At the r2SCAN+rVV10 level, the reaction (O)2Zr(NMe2)2* + H2O → (O)2Zr(NMe2)(OH)* + HNMe2 (co-reactant's ligand exchange; following O-H* + Zr(NMe2)4 → O-Zr(NMe2)3* + HNMe2 and then O-H* + O-Zr(NMe2)3* → (O)2Zr(NMe2)2* + HNMe2; the grafted Zr is bonded to four O of the surface) on hydroxylated monoclinic ZrO2(-111), with 4.5 bridging OH per nm² (1.33 nm² cell) shows a ZPE shift of the initial-state adsorption energy (before reaction) of 0.08 eV and a change in zero-point energy from the separated reactants to the separated products of 0.13 eV.
At the HISS level, a silicon dangling bond with three silicon neighbors after chlorine addition, close to the interface of Al$_{2}$O$_{3}$ with Si(001) (0.9 Å into the silicon from its upper (001) interface with Al$_{2}$O$_{3}$ (interface 1)) (remark: one site in one model; the site was built around H, so may be tight; a lower structure may be missing; not checked against measurements) shows a chlorine binding energy (positive when bound, relative to the free atom) for a charge-conserving reaction at q = -1 of 1.53 eV.